We ran r²SCAN on ZnPtIrHf (space group F-43m) and found that its E_form is -0.81 eV per atom. When C16H15BrN2OS2 (space group P-1) is calculated with r²SCAN+rVV10, the E_form is -0.02 eV per atom. When ErTl3Br6 (space group C2) is calculated with r²SCAN+rVV10, the E_form is -1.39 eV per atom. When CuRu3Y4 (space group P4/mmm) is calculated with r²SCAN, the E_form is -0.33 eV per atom. We ran r²SCAN on MnN (space group C2/m) and found that its E_form is -0.56 eV per atom. We ran r²SCAN on ThNiAs (space group I41md) and found that its E_form is -1.13 eV per atom. When Bi2InZr4 (space group I-42d) is calculated with r²SCAN, the E_form is -0.38 eV per atom. When Y4Sb2AsTe (space group P2/m) is calculated with r²SCAN+rVV10, the E_form is -1.57 eV per atom. When TiZr2Mg2 (space group I4/mmm) is calculated with r²SCAN, the E_form is -0.01 eV per atom. We ran r²SCAN+rVV10 on MoV2Te5Se (space group Cm) and found that its E_form is -0.41 eV per atom. When Ga4Ir3NiCa2 (space group P-4m2) is calculated with r²SCAN, the E_form is -0.62 eV per atom. When GdSe2S (space group Cmcm) is calculated with r²SCAN+rVV10, the E_form is -1.47 eV per atom.